CaInF3 (R3m) was studied in r2SCAN shifted to the HSE06 gap, where its direct absorption edge (α = 1 μm⁻¹) equals 4.38 eV, its calculated excess of the optical onset over the energy gap equals 0.42 eV, its direct absorption edge (α = 10 μm⁻¹) equals 4.43 eV, its direct absorption coefficient at 589 nm equals 0.00 per μm and its ideal solar cell efficiency for a 0.5 μm thick absorber with direct absorption only equals 0.0 %.

Within r²SCAN, Ga1 Hf1 Ta2 (Cmcm) is found to have a L* of 77, an a* coordinate in CIELAB color space of 2, a b* coordinate in CIELAB colour space of 7 and a chroma in the CIE L*a*b* colour space of 8.

Within r2SCAN+U, Na2FePdO4 (P2/m) is found to have a mean Bader atomic volume of sodium of 7.6 Å³, a mean Bader atomic volume of iron of 7.9 Å³, a mean Bader atomic volume of palladium of 12.6 Å³ and a mean Bader atomic volume of oxygen of 13.0 Å³.

Within r2SCAN+U shifted to the HSE06 gap, Fe2 Mg3 O7 (Cmc21) is found to have a calculated excess of the optical onset over the energy gap of 0.31 eV, a direct absorption edge (α = 10 μm⁻¹) of 1.91 eV, a direct absorption coefficient at 589 nm of 14 per μm and an ideal solar cell efficiency for a 0.5 μm thick absorber with direct absorption only of 25.9 %.